Computed values

zircon-type thorium(IV) silicate by HSE => calculated smallest direct band-gap energy E_g,dir 7.00 eV, calculated band gap with SOC 6.92 eV